DFT results

We ran r²SCAN on the neutral C interstitial in MnIr4Ga3 (space group I4/mmm) (32-site supercell, all Δμ = 0 relative to the elemental phases) and found that its defect formation enthalpy ΔH_f is 3.67 eV.